- orthorhombic TiHf2TaO8 (C222): DFT (LDA) (remark: not the ground state) net magnetic moment μ 0.06 μB/atom
- tetragonal MnAl2 (P4/mmm): PBEsol+SOC net magnetic moment μ 0.41 μB/atom
- hexagonal MnS (P6_3/mmc): DFT-PBEsol net magnetic moment μ 0.00 μB/atom
- orthorhombic CrRuP (Pnma), +2.4% biaxial strain parallel to (001): MN12-SX net magnetic moment μ 0.00 μB/atom
- tetragonal Co4AgRu5 (P4/mmm), under uniaxial strain of +2% in the [100] direction, other dimensions fixed: hybrid DFT (HSE06) (remark: doubtful) net magnetic moment μ 1.73 μB/atom
- tetragonal SrMnSn (P4/nmm), at 1.5 gigapascals: GAM net magnetic moment μ 0.00 μB/atom
- tetragonal FeCo2InN (P4/mmm): OFR2 net magnetic moment μ 0.79 μB/atom
- Fe4Pd4Ni (I4/mmm): mBEEF net magnetic moment μ 1.59 μB/atom